| crystal | symmetry | case | functional | lowest optical phonon at the zone centre (negative if imaginary) [cm⁻¹] |
|---|---|---|---|---|
| L10 PtPd | P4/mmm | - | rVV10 | 135.1 |
| anti-NiAs-type niobium(III) nitride | - | +1.6% uniaxial strain parallel to [0001] | GGA-PBEsol | 176.2 |
| ordered CoGe0.25Si0.75 | #146 | at 8 GPa | LDA | 194.5 |
| ordered Si0.5Ge0.5 | #160 | - | r²SCAN | 97.01 |